Q: What does r2SCAN+SOC give for the (010) surface of VAu (P21/m) (6.9 Å film)?
A: The work function is 4.21 eV.

Task: estimate the r2SCAN+SOC result for the (11-20) surface of SrZn2In (R3m) (8.8 Å film).
Answer: work function 3.55 eV

Q: What does PBEsol give for the (001) surface of FeB (Pnma) (7.9 Å film)?
A: The work function is 4.84 eV.
As measured, FeB (Pnma) has a work function of 3.6 eV.

Q: What does HSE12 give for the (010) surface of ScZrGa4 (Imm2) (9.8 Å film)?
A: The work function is 4.26 eV.

Task: estimate the r2SCAN+SOC result for the (11-20) surface of La2PtPd (R-3m) (6.3 Å film).
Answer: work function 3.00 eV

Q: What does r2SCAN give for the (11-20) surface of Ag4Cu3Al (R3m) (4.2 Å film)?
A: The work function is 4.40 eV.

Q: What does PBEsol give for the (11-20) surface of Sc2O (P-3m1) (6.4 Å film)?
A: The work function is 3.15 eV.

Q: What does r2SCAN give for the (10-10) surface plane of VIrGa (P-62m, hexagonal) (18.6 Å thin film)?
A: The work function is 4.62 eV.

Q: What does r2SCAN give for the (110) surface plane of Ni2AgCu5 (Pmm2, orthorhombic) (10.4 Å thin film)?
A: The work function is 4.83 eV.

Task: estimate the HSE06 result for the (110) surface plane of Pd5Ge (C2/m, monoclinic) (4.4 Å thin film).
Answer: work function 5.05 eV

Q: What does PBEsol give for the (001) surface plane of Ir2Si (Pnma, orthorhombic) (11.5 Å thin film)?
A: The work function is 5.09 eV.

Task: estimate the HSE12 result for a (110) film of WMoGe4 (about 9 Å thick).
Answer: work function 4.31 eV

Q: What does PBEsol give for the (001) surface plane of Au8Cu (I4/mmm, tetragonal) (7.9 Å thin film)?
A: The work function is 5.08 eV.

Task: estimate the LDA result for the (11-20) surface plane of MgTi5 (P-6m2, hexagonal) (8.8 Å thin film).
Answer: work function 3.34 eV

Q: What does HSE06 give for the (10-10) surface plane of LaNiIn (P-62m, hexagonal) (12.8 Å thin film)?
A: The work function is 2.72 eV.

Q: What does r2SCAN give for the (110) surface plane of SrZrPd2 (P4/mmm, tetragonal) (9.6 Å thin film)?
A: The work function is 2.89 eV.

Task: estimate the rVV10 result for a sheet of HfMoSn3Se10 (Cm) (2 layers).
Answer: work function 5.63 eV

Task: estimate the r2SCAN result for the (100) surface of Ca4Zn3In (I4/mmm) (7.8 Å film).
Answer: work function 3.29 eV

Q: What does HISS give for the (11-20) surface plane of ordered Sr0.25Ca0.75Cu (P3m1, trigonal) (6.2 Å thin film)?
A: The work function is 3.18 eV.

Task: estimate the HSE06 result for a (100) slab of PdAu2Sn6 (ca. 10 Å thick, in the ordered crystal's own setting, outermost Sn sites occupied by Pb).
Answer: work function 4.17 eV

Task: estimate the HSE06 result for the (100) surface plane of Ta2Pd4Au3 (C2/m, monoclinic) (8.4 Å thin film).
Answer: work function 4.01 eV

Task: estimate the HSE06 result for a (100) slab of SrCuZnGe2 (ca. 9 Å thick, in the ordered crystal's own setting, outermost Zn sites occupied by Ag).
Answer: work function 3.80 eV

Q: What does LDA give for a (110) film of Nb2WMo (about 9 Å thick)?
A: The work function is 4.76 eV.

Q: What does PBEsol give for the (100) surface plane of Au8InSn2 (C2/m, monoclinic) (7.4 Å thin film)?
A: The work function is 4.51 eV.